According to RPBE, a nanosheet of Bi2Sb2SeTe5 has a computed widest gap near the Fermi level of 0.920 eV and a computed gap between filled and empty levels of 0.920 eV. According to PBEsol, zinc replacing aluminum (ZnAl) (6-fold site) in Al2SiO5 (Pnnm, orthorhombic) (on 1 of 8 sublattice sites) has a computed widest gap near the Fermi level of 4.533 eV and a computed gap between filled and empty levels of 0.000 eV. Experiment gives undoped Al2SiO5 (andalusite, Pnnm) a band gap of 9.2 eV (300 K, normal-incidence specular reflectance).